Calculated properties

TlInP2Se6 [P-1] | PBE0 (remark: it relaxed far from the starting structure) | formation energy: -0.4 eV per atom